Compound	Symmetry	Case	Theory	Calculated gap between filled and empty levels [eV]
Al3Ga4P7	Imm2	neutral point defect P(Al) (site 1 of 2), 28-atom supercell	LC-ωPBE	3.566
BiSn2Sb3Te8	Cm	neutral point defect v(Te) (site 6 of 8), 42-atom supercell	BEEF-vdW	0.141